formula & symmetry & system & method & result \\
\hline
C7H7NO2Se4 & P21/c & - & HSE06+D3 & computed smallest direct gap 2.355 eV; hole mass (harmonic mean over directions) 2.619 m_e \\
Li2Si3O7 & Pbcm & uniaxial ε_[100] = +1.6%, ε⊥ = 0 & HSE & computed smallest direct gap 7.192 eV; energy relative to the unstrained cell 1.065 meV/atom; uniaxial stress, positive in tension 1.746 GPa \\